Computed values

monoclinic zirconium dioxide (space group #14), vacancy–Nb defect pair (V_O–Nb_Zr), charge 0, spin 1/2, on the O site with 4 Zr at a mean 2.21 Å, about C1 symmetry, nucleus: Zr with 7 O at 2.05 to 2.27 Å, 3.57 Å from the atom with the most spin / DD-PBE0 on HSE06 geometries / local spin population from Voronoi analysis 0.003 electrons
germanium monovacancy near the interface of GeO2 with the (001) face of germanium, 2.1 Å into the Ge from interface 1, at a site bonded to 4 Ge / r2SCAN (remark: one site in one model; the defect moves or rebonds away from this site; includes a wider rearrangement of the stack; its rebonding leaves an atom further out short of a bond; not converged with the cell's size; the same calculation in HSE06 missed its lab check) / U_eff (q = -3) -0.97 eV
a-In–Ga–Zn–O with cation ratio In:Ga:Zn = 4:1:1, Zn atom (bonded to 4 O at 1.88 to 2.05 Å), defect-free, quenched sample 7 / r2SCAN (remark: such values missed their lab check; a learned potential made the glass) / ⁶⁷Zn NQCC (C_Q) 21.5 MHz / quadrupolar asymmetry parameter η_Q 0.39
rhombohedral indium gallium zinc oxide (space group #160), Si substituting for O (Si_O), ordered model, (1 Zn + 3 In)-coordinated O site, charge +4, Si relaxed off the site, like an interstitial beside a vacancy / r2SCAN / Si off-centering distance d_off 3.08 Å
amorphous Si3N4 with 4.3 NH2 and 4.3 NH per nm², reaction N-H* + InMe3 → N-InMe2* + CH4 (first ligand exchange), 1.16 nm² cell / rev-vdW-DF2//r2SCAN+rVV10 (remark: not checked against measurements; its edge-sharing tetrahedra may be unusually reactive; one patch of a glass that a learned potential made) / reaction energy from separated reactants to separated products -1.42 eV / energy change on going from infinitely separated reactants to surface-bound products, before any desorb -1.61 eV / desorption energy of the gas-phase product 0.19 eV
atomic N on clean non-crystalline Al2O3, coverage 0.90 per nm² / r2SCAN+rVV10 (remark: one small patch, and a learned potential made the glass) / Bader charge on the adsorbate (net, positive for electron loss) -0.57 e / vacuum energy level shift on adsorption 0.36 eV / adsorbate spin magnetic moment from Hirshfeld partitioning (absolute value) 0.79 Bohr magnetons
amorphous In-Ga-Zn oxide (In:Ga:Zn = 3:1:2), O atom (bonded to 3 In and 1 Zn; to 2 In, 1 Ga and 1 Zn without the defect; 3.72 Å from the defect) at interstitial H (charge +1; as a hydroxyl; nearest metals Zn at 2.4 Å, Zn at 2.5 Å, Zn at 2.7 Å, Zn at 2.8 Å and Ga at 3.1 Å) / HSE06 on r2SCAN geometries (remark: such values missed their lab check; a learned potential made the glass) / NQCC C_Q for ¹⁷O 3.47 MHz
aluminum nitride, Mg–Ca defect pair (Mg_Al–Ca_Al), charge +1, spin 3/2, about Cs symmetry / PBEsol on HSE06 geometries (remark: a state with opposed spins is lower; the ground state is unsure) / total spin population on the Al atoms 0.04 electrons / total spin population on the Ca atoms 0.11 electrons / total spin population on the Mg atoms 0.01 electrons / total spin population on the N atoms 2.84 electrons